{"formula": "AlB2-type MgB2", "sg": "P6/mmm", "xc": "anisotropic Eliashberg theory in r²SCAN", "anisotropic Eliashberg T_c (r2SCAN, with any spin-orbit correction) [K]": 38.6}
{"formula": "B4Li5(0001) surface", "sg": "P-3m1", "xc": "r²SCAN", "work function φ [eV]": 2.28}
{"formula": "SrB5C", "sg": "P4mm", "xc": "r²SCAN", "magnetic moment [μB/atom]": 0.00}
{"formula": "MgV2O6", "sg": "C2/m", "case": "temperature: 300", "xc": "Boltzmann equation in PET-MAD, on a structure that the potential relaxed and DFT didn't", "mean LTC at 300 K (phonon Boltzmann equation, machine-learned force field) [W/mK]": 4.59, "lattice thermal conductivity along the most conductive direction at 300 K from the Boltzmann transport equation with a machine-learned potential [W/mK]": 6.21, "κ_L along the lowest-κ direction at 300 K (MLIP, BTE) [W/mK]": 3.16, "max-to-min anisotropy ratio of the phonon thermal conductivity at 300 K from BTE calculations with a machine-learned force field": 1.97, "Tr(κ_L)/3 of the isotope-pure crystal at 300 K from the phonon Boltzmann equation with an ML interatomic potential [W/mK]": 4.60, "mean relative phonon linewidth at 300 K (BTE, machine-learning potential) [%]": 3.85}